formula & space group & functional & closest Ti–S contact distance [Å] & closest Mn–S contact distance [Å] \\
\hline
manganese titanium sulfide MnTi6S12 & C2/m & r²SCAN & 2.39 & 2.52 \\